compound & space group & theory & result \\
\hline
UNi4Cu & F-43m & r2SCAN & density 11.45 g/cm³; energy above competing phases -13 meV/atom; cohesive energy 4.87 eV/atom; states at Fermi level 0.56 per eV per atom \\
Li4TiO4 & Cmcm & r2SCAN & lattice thermal conductivity along a at 300 K by the Boltzmann equation in r2SCAN 9.70 W/(m K); lattice thermal conductivity along b at 300 K by the Boltzmann equation in r2SCAN 8.31 W/(m K); lattice thermal conductivity along c at 300 K by the Boltzmann equation in r2SCAN 12.10 W/(m K); free path beyond which half of the heat is carried at 300 K by the Boltzmann equation in r2SCAN 28.4 nm; mean lattice thermal conductivity with one isotope of each element at 300 K by the Boltzmann equation in r2SCAN 10.13 W/(m K); share of the heat-carrying phonons' scattering that is by four-phonon collisions at 300 K by the Boltzmann equation in r2SCAN 7.4 % \\